According to optB88-vdW//rev-vdW-DF2, adsorbed CH2CCH on Ru(0001) (remark: the same calculation in rev-vdW-DF2 missed its lab check) has a ΔEf [CH4(g)/H2(g) reference] of 2.40 eV. According to r2SCAN+rVV10//rev-vdW-DF2, Ni(CH2CHCH2)Cp adsorbed on Ni/Si-terminated NiSi(111) precovered with 13.0 Si per nm² (in-plane cell area 1.16 nm²) (remark: the same calculation in rev-vdW-DF2 missed its lab check on clean surfaces) has a formation energy (against Ni(CH2CHCH2)Cp(g)) of -0.60 eV. At the HSE06 (relaxed in HSE06) level, the Cl_O defect in amorphous InGaZnO4 (O site with Ga, Zn and In neighbors at 1.82, 2.01 and 2.11 Å in the pristine host, Fermi level at the CBM, relative to ½Cl2 and ½O2) (remark: a learned potential made the glass; not checked against measurements; one site in one model) shows an E^f (q = +1) of 1.92 eV. According to optB88-vdW//rev-vdW-DF2, adsorbed IrF2 on Ir(211) (remark: the same calculation in rev-vdW-DF2 missed its lab check; some starts fell apart, so it may be short-lived) has a reaction energy of formation from solid iridium, gaseous HF and gaseous H2 of 0.06 eV. According to rev-vdW-DF2, Mo(NH3)F2/β-Mo2N(001) (mixed Mo/N termination) (remark: this method missed its lab check) has a formation energy referenced to solid Mo and gas-phase HF, NH3 and H2 of -3.08 eV. At the r2SCAN+rVV10//rev-vdW-DF2 level, RuO adsorbed at the Ru/Si-terminated (110) face of CsCl-type RuSi (remark: the same calculation in rev-vdW-DF2 missed its lab check) shows a reaction energy of formation from solid ruthenium, gaseous H2O and gaseous H2 of 1.93 eV. According to r2SCAN+rVV10//rev-vdW-DF2, MoH2Cp adsorbed on Si-terminated Mo5Si3(110) (remark: the same calculation in rev-vdW-DF2 missed its lab check) has a reaction energy of formation from solid molybdenum, gaseous CH4 and gaseous H2 of 4.03 eV. According to optB88-vdW//rev-vdW-DF2, the CCCC adsorbate on the Al/Ni-terminated NiAl(110) facet (remark: the same calculation in rev-vdW-DF2 missed its lab check) has a ΔEf [CH4(g)/H2(g) reference] of 8.06 eV. According to RPBE//rev-vdW-DF2, CH3N adsorbed on Co/Si-terminated CoSi(100) (remark: the same calculation in rev-vdW-DF2 missed its lab check) has a formation energy relative to CH4(g), NH3(g) and H2(g) of 1.38 eV. At the optB88-vdW//rev-vdW-DF2 level, the SiH3–TiSi2(131) adsorption system (Strukturbericht C54 substrate, Si/Ti termination, Miller indices in the a < b < c setting) (remark: the same calculation in rev-vdW-DF2 missed its lab check) shows a ΔEf [SiH4(g)/H2(g) reference] of -1.31 eV. At the RPBE//rev-vdW-DF2 level, COH adsorbed on Rh(111) with an O precoverage of 6.0 nm⁻² (in-plane cell area 1.01 nm²) (remark: the same calculation in rev-vdW-DF2 missed its lab check on clean surfaces) shows a formation energy relative to CH4(g), H2O(g) and H2(g) of 1.70 eV and a weakening of adsorption relative to the clean surface (positive if weaker) of 0.21 eV. According to DD-PBE0, a peroxide defect formed by hole self-trapping (charge state +2) in amorphous In-Ga-Zn-O (In:Ga:Zn = 3:1:1) (localized within a few Å of an O site at the valence band maximum, originally coordinated by one Zn (1.96 Å) and two In (1.99, 2.23 Å), Fermi level at the CBM, referenced to the defect-free film) (remark: a learned potential made the glass; not checked against measurements, and a related check on crystals missed; one site in one model) has an E^f (q = +2) of 3.33 eV.